Calculated properties

According to PBEsol, a (11-20)-oriented Zr2InN surface (R-3m) (4.9 Å film) has an electronic DOS in a window of about ±0.2 eV centered on the Fermi energy of 0.494 states/eV per atom.
At the HISS level, Zn-site Sb (SbZn) in Rb3ZnH5 (I4/mcm) (1 in 4) shows a computed E_gap (HOMO-LUMO) of 1.608 eV, a total magnetic moment per cell of 1 Bohr magnetons and a maximum site-projected spin moment of 0.233 Bohr magnetons.
According to r2SCAN, Na substituting for Sr (10-fold site) in Sr3V2O8 (R-3m) (1 in 6) has a lattice parameter along the a axis of 5.607 Å, a lattice constant c of 20.01 Å, an average of the 10 shortest interatomic distances from the doping site of 2.732 Å and a relative change in mean atomic volume of -0.610 %.
At the r²SCAN+rVV10 level, a (101)-oriented VW2Cr3 surface (P4/mmm) (11.2 Å film) shows a work function of 4.08 eV.
According to HSE06, a neutral He interstitial defect (He_i) in Ag2AlAsS4 (P1) (32-atom cell, from the pure elements) (remark: doubtful: it includes the strain energy of another functional's geometry) has a formation energy of 0.64 eV.
According to WC, the (311) surface of alpha′-Ag3In (Pm-3m) (6.2 Å film) has a computed band gap of 0.00 eV.
At the DD-r²SCANH level, KInSbH (R3m) shows a computed maximum gap around the Fermi energy of 1.781 eV and a computed E_gap (HOMO-LUMO) of 1.781 eV.
According to HISS, a (010)-oriented PbSnS2 surface (C2/m) (10.3 Å film) has a computed minimum direct energy gap of 0.211 eV.
At the DD-r²SCANH level, Mg-site Cu (CuMg) in ordered Mg0.4Cd0.6S0.8Te0.2 (I-4m2) (25% Cu) shows a total magnetic moment per cell of 1 Bohr magnetons and a maximum site-projected spin moment of 0.584 Bohr magnetons.
At the MACE-MPA-0 (machine-learned potential) level, a (001)-oriented BaCuGa2 surface (Cmcm) (10.6 Å film) shows an E_surf of 0.68 J/m^2.
At the PBEsol level, C-site Ge (GeC) (next to 1 H) in LiC2HO2 (P-1) (1 in 12) shows a lattice parameter along the a axis of 3.317 Å, a cell parameter along the b axis of 4.939 Å, a lattice constant c of 7.724 Å, a d_avg (doped site to nearest atom) of 1.523 Å and a relative change in mean atomic volume of 4.642 %.
At the r²SCAN+D3(BJ) level, a (001)-oriented Rb3AuSn4 surface (Pmmn) (13.1 Å film) shows an E_surf of 0.54 J/m^2.
According to HSE06, As-site Cl (ClAs) (site 3 of 4) in ZnAs2 (P2_1/c) (1 in 16) has a computed maximum gap around the Fermi energy of 1.025 eV and a computed E_gap (HOMO-LUMO) of 1.025 eV. When undoped ZnAs2 (P21/c) is measured, the band gap is 0.9 eV (298 K).
According to MACE-MPA-0 (machine-learned potential), a neutral missing O atom (VO) (site 3 of 3) in K2CO3 (P2_1/c) (24-atom cell, from the pure elements) (remark: doubtful: it relaxed to a cell whose proportions differ from the given one's by over 8%) has a formation energy of 5.26 eV.
At the PBEsol level, a (001)-oriented Mn2Fe surface (C2/c) (9.8 Å film) shows an electronic DOS in a window of about ±0.2 eV centered on the Fermi energy of 1.316 states/eV per atom.
At the r2SCAN level, CoCu3Al5 (I-4m2) (remark: doubtful) shows a lowest optical-branch frequency at the BZ center (negative for an imaginary mode) of 101.8 cm^-1.
According to PBEsol, C-site P (PC) (site 6 of 6) in GeSi3C3Sn (P1) (1 in 12) has an electronic DOS in a window of about ±0.4 eV centered on the Fermi energy of 0.189 states/eV per atom.
According to PBEsol, a (110)-oriented Ni2AgCu5 surface (Pmm2) (4.2 Å film) has an E_surf of 1.65 J/m^2.
According to SG4, a (100)-oriented Cs2CuBrCl6 surface (I4/mmm) (11.2 Å film) (remark: doubtful: it includes the strain energy of another functional's geometry) has an E_surf of 0.08 J/m^2.
At the PET-OMat-S (machine-learned potential) level, a (110)-oriented ordered Hf0.5Zr2.5In2 surface (P4/mmm) (8.8 Å film) shows an E_surf of 1.26 J/m^2.
According to PBEsol+DMFT, YMnSi (Pnma) has a largest paramagnetic-state d-shell local moment at long times of 3.240 Bohr magnetons and a maximum short-time (τ = 0) d-shell moment of 3.457 Bohr magnetons.
At the HSE06 level, a neutral missing Ga atom (VGa) (site 1 of 2) in ordered Ga0.4Al0.6P0.4Sb0.6 (R3m) (40-atom cell) shows a computed maximum gap around the Fermi energy of 0.553 eV and a computed E_gap (HOMO-LUMO) of 0.000 eV.
At the LDA level, a neutral As-on-In antisite (site 3 of 6) in In6GaNAs6 (P1) (42-atom cell) (remark: doubtful) shows a total magnetic moment per cell of 0.178 Bohr magnetons and a maximum site-projected spin moment of 0.045 Bohr magnetons.
According to sX-LDA, a (010)-oriented CsHgFCl2 surface (P2_1/m) (6.7 Å film) (remark: doubtful: the cells may differ in a second way, such as a distortion that only some of them made, so their differences needn't come from the stated change) has a computed band gap of 4.11 eV.